Compound  Space group  Method  ⟨d⟩ from the Pb site to its 9 NNs [Å]
PbSnS3  C2/m  HSE06  3.299